First-principles data

r2SCAN predicts that a Zn atom (neighbours O at 1.97, 1.98, 1.99, 2.20 and 2.33 Å; nearest metal Ga at 2.90 Å; 4.15 Å from the defect) at an O vacancy with one H 2.5 Å away (charge 0; as H on metal; the missing O was bonded to 2 Ga and 1 Zn; the metals nearest to the vacant site are Ga at 1.7 Å, Ga at 1.8 Å, Zn at 2.4 Å, Ga at 2.9 Å and Ga at 3.1 Å) in amorphous Ga-Zn oxide (Ga:Zn = 5:1) (remark: not checked against measurements; a learned potential made the glass; the isotropic part lacks core polarization; this form is never the stable one in HSE06) has an isotropic ⁶⁷Zn hyperfine coupling of 9.3 MHz, a principal ⁶⁷Zn hyperfine value (smallest in size) of 8.5 MHz, a principal ⁶⁷Zn hyperfine value (middle in size) of 8.7 MHz and a principal ⁶⁷Zn hyperfine value (largest in size) of 10.7 MHz.
r2SCAN predicts that a Ga atom (bonded to 5 O and 1 H; to 5 O without the defect; 1.80 Å from the defect) at interstitial H (charge -1; as H on metal; nearest metals Zn at 1.7 Å, Ga at 1.8 Å, Zn at 3.1 Å, Zn at 3.2 Å and Ga at 3.2 Å) in a-GaZnO (Ga:Zn = 1:1) (remark: not checked against measurements; a learned potential made the glass; usually not the lowest form at this charge; without the cell's charged background, about 0.2 eV higher per unit of positive charge; with the core hole its sign may differ) has an initial-state Ga 1s binding-energy shift (relative to its element's mean in the defect-free film) of -0.33 eV and an initial-state Ga 1s binding-energy shift (relative to the same atom without the defect) of -0.42 eV.